{"compound": "TiAlTa2C4", "space_group": "P2/m, #10", "system": "neutral Ta_Ti defect, 32-atom cell", "method": "GGA-PBEsol", "mean density of states in a window of roughly ±0.4 eV centred on EF [states/eV per atom]": 0.249}
{"compound": "Sc2BiS", "space_group": "R-3m, #166", "system": "Cl_S defect, 1 in 7", "method": "r2SCAN-L", "mean density of states in a window of roughly ±0.4 eV centred on EF [states/eV per atom]": 0.504}
{"compound": "L21 TiNi2Sn", "system": "Ta_Ti defect, 1 in 8", "method": "GGA-PBEsol", "mean density of states in a window of roughly ±0.4 eV centred on EF [states/eV per atom]": 0.628}
{"compound": "Mn8N", "space_group": "Fm-3m, #225", "system": "P_N defect, 1 in 4", "method": "GGA-PBEsol", "remark": "doubtful", "mean density of states in a window of roughly ±0.4 eV centred on EF [states/eV per atom]": 1.088, "degree of spin polarisation around EF [%]": 4.26, "net magnetic moment of the simulation cell (spin only) [μ_B]": 3.344, "maximum local spin moment [μ_B]": 2.346}
{"compound": "Cu5Sn", "space_group": "F-43m, #216", "system": "neutral Va_Cu defect (6-fold site), 24-atom cell", "method": "vdW-DF3-opt1", "mean density of states in a window of roughly ±0.4 eV centred on EF [states/eV per atom]": 0.397}
{"compound": "Ti3Zn2O", "space_group": "P4132, #213", "system": "Cu_Zn defect, 1 in 8", "method": "vdW-DF2", "mean density of states in a window of roughly ±0.4 eV centred on EF [states/eV per atom]": 0.894}
{"compound": "Hf2FeIr", "space_group": "P4/mmm, #123", "system": "neutral Va_Fe defect, 32-atom cell", "method": "MS-PBEl", "remark": "doubtful", "mean density of states in a window of roughly ±0.4 eV centred on EF [states/eV per atom]": 0.537, "degree of spin polarisation around EF [%]": 22.61, "net magnetic moment of the simulation cell (spin only) [μ_B]": 4.704, "maximum local spin moment [μ_B]": 1.460}
{"compound": "Ti4GaC2S", "space_group": "P-6m2, #187", "system": "neutral Va_Ti defect (site 1 of 2), 32-atom cell", "method": "LAK", "mean density of states in a window of roughly ±0.4 eV centred on EF [states/eV per atom]": 0.351}
{"compound": "Zr6CoIn2", "space_group": "P-62m", "method": "GGA-PBEsol", "mean density of states in a window of roughly ±0.4 eV centred on EF [states/eV per atom]": 1.122, "modulus of rigidity (Hill average) [GPa]": 44.65, "Hill-averaged Young's modulus [GPa]": 117.8, "elastic stiffness coefficient c11 [GPa]": 173.3, "elastic stiffness coefficient c12 [GPa]": 85.42, "elastic stiffness coefficient c13 [GPa]": 73.68}
{"compound": "Ru2Rh3CoAl6", "space_group": "Fmmm, #69", "system": "Fe_Al defect (next to 4 Rh and 4 Ru), 1 in 12", "method": "GGA-PBEsol", "mean density of states in a window of roughly ±0.4 eV centred on EF [states/eV per atom]": 0.342, "degree of spin polarisation around EF [%]": 11.10, "net magnetic moment of the simulation cell (spin only) [μ_B]": 3.487, "maximum local spin moment [μ_B]": 2.901}
{"compound": "B2 IrAl", "space_group": "Pm-3m", "system": "Pb substituting for Al, 12.5% Pb", "method": "r²SCAN", "mean density of states in a window of roughly ±0.4 eV centred on EF [states/eV per atom]": 0.548}
{"compound": "ScTiNi4Al2", "space_group": "P4/mmm, #123", "method": "LDA", "mean density of states in a window of roughly ±0.4 eV centred on EF [states/eV per atom]": 0.685}
{"compound": "Ca2RhGeSn", "space_group": "C2/m, #12", "method": "r²SCAN", "mean density of states in a window of roughly ±0.4 eV centred on EF [states/eV per atom]": 0.419}
{"compound": "TiMo", "space_group": "Pm-3m", "method": "WC", "mean density of states in a window of roughly ±0.4 eV centred on EF [states/eV per atom]": 1.530}
{"compound": "V2WPd12", "space_group": "I4/m, #87", "method": "GGA-PBEsol", "mean density of states in a window of roughly ±0.4 eV centred on EF [states/eV per atom]": 0.924, "excess enthalpy over a mechanical mixture of I4/m VPd4 and I4/m WPd4 [meV/atom]": -0.376}
{"compound": "Hf2TaMoSi2", "space_group": "Pmn21", "method": "GGA-PBEsol", "mean density of states in a window of roughly ±0.4 eV centred on EF [states/eV per atom]": 0.296, "modulus of rigidity (Hill average) [GPa]": 115.9, "Hill-averaged Young's modulus [GPa]": 289.2, "Voigt-Reuss-Hill Poisson ratio ν_VRH": 0.248, "isotropic aggregate VP [km/s]": 5.491, "S-wave velocity of the polycrystalline material [km/s]": 3.180}
{"compound": "Mg3Rh3In", "space_group": "R-3m", "system": "neutral In interstitial, 28-atom cell", "method": "GGA-PBEsol", "mean density of states in a window of roughly ±0.4 eV centred on EF [states/eV per atom]": 0.280}
{"compound": "Hf2Ta3Mo3C8", "space_group": "P1", "system": "neutral Mo vacancy (site 1 of 3), 32-atom cell", "method": "HSEsol", "remark": "doubtful: the cells may differ in a second way, such as a distortion that only some of them made, so their differences needn't come from the stated change", "mean density of states in a window of roughly ±0.4 eV centred on EF [states/eV per atom]": 0.232}
{"compound": "La5Sn2Ge", "space_group": "Pbam, #55", "method": "r²SCAN", "mean density of states in a window of roughly ±0.4 eV centred on EF [states/eV per atom]": 0.902}
{"compound": "Nb3CrAl2C2", "space_group": "P3m1, #156", "system": "neutral Al_Nb defect (site 3 of 3), 32-atom cell", "method": "HSE", "mean density of states in a window of roughly ±0.4 eV centred on EF [states/eV per atom]": 0.294}
{"compound": "Y2PtZn3", "space_group": "Pmm2, #25", "system": "neutral Va_Zn defect (next to 2 Pt and 1 Zn), 24-atom cell", "method": "r2SCAN+D3(BJ)-ATM", "mean density of states in a window of roughly ±0.4 eV centred on EF [states/eV per atom]": 0.617}
{"compound": "Rh2AgZn3", "space_group": "Cmmm, #65", "system": "neutral Va_Ag defect, 24-atom cell", "method": "vdW-DF3-opt1", "mean density of states in a window of roughly ±0.4 eV centred on EF [states/eV per atom]": 0.281}
{"compound": "TiCuAl4", "space_group": "I4/mmm, #139", "method": "TASK", "mean density of states in a window of roughly ±0.4 eV centred on EF [states/eV per atom]": 0.686}
{"compound": "Sc2PdCu", "space_group": "Fm-3m, #225", "method": "GGA-PBEsol", "mean density of states in a window of roughly ±0.4 eV centred on EF [states/eV per atom]": 0.753}